Computed values

Crystal; System; Method; Remark; Minimum energy thermochemically required for the reaction at 0 K [eV]
electron-impact ion-pair formation from gas-phase RhCl₂(NH₂) giving RhCl(NH₂)⁺ and Cl⁻; -; PBE0-D3(BJ)//ωB97X-D3(BJ); "not checked against measurements; a ground state's spin is unsure"; 7.95
the gas-phase dissociative ionization e⁻ + SiMeBr3 → SiBr3 + CH3⁺ + 2 e⁻; -; PBE0-D3(BJ)//ωB97X-D3(BJ); not checked against measurements; 13.68
gas-phase dissociative ionization e⁻ + AlCl2(SMe) → AlCl(SMe) + Cl⁺ + 2 e⁻; -; PBE0-D3(BJ)//ωB97X-D3(BJ); not checked against measurements; 17.84
gas-phase electron–SF₂ collision process yielding the SF⁺ fragment ion, a neutral F atom and 2 free electrons; -; PBE0-D3(BJ)//ωB97X-D3(BJ); not checked against measurements; 13.83
electron-attachment-induced cleavage of vapor-phase TiO(OH) into neutral Ti(OH) and the atomic oxygen anion; -; PBE0-D3(BJ)//ωB97X-D3(BJ); "not checked against measurements; a ground state's spin is unsure"; 5.30
the gas-phase dissociative electron attachment e⁻ + SnCl(OEt) → SnCl⁻ + OEt; -; PBE0-D3(BJ)//ωB97X-D3(BJ); "not checked against measurements; a structure keeps a stray imaginary mode"; 1.88
gas-phase ion-pair formation e⁻ + ZrMeCl2 → ZrCl2⁺ + CH3⁻ + e⁻; -; B2GP-PLYP-D3(BJ)//ωB97X-D3(BJ); not checked against measurements; 10.40
gas-phase dissociative electron attachment e⁻ + tBuBr → tBu⁻ + Br; parent molecule: tert-butyl bromide; CCSD(T)//ωB97X-D3(BJ); not checked against measurements; 2.99
the gas-phase dissociative ionization e⁻ + In(NH2) → In + NH2⁺ + 2 e⁻; -; B2GP-PLYP-D3(BJ)//ωB97X-D3(BJ); not checked against measurements; 14.14
gas-phase dissociative attachment (e + RhF(OH) → OH⁻ + RhF); -; ωB97M-V//ωB97X-D3(BJ); not checked against measurements; 1.59
HfF₂(NH₂) + F⁺ + 2e⁻ channel in the electron ionization of gas-phase HfF₃(NH₂); -; ωB97M-V//ωB97X-D3(BJ); not checked against measurements; 24.36
HCHO + H⁺ + 2e⁻ channel in the electron ionization of gas-phase OCH₃; parent molecule: methoxy radical; ωB97M-V//ωB97X-D3(BJ); not checked against measurements; 14.40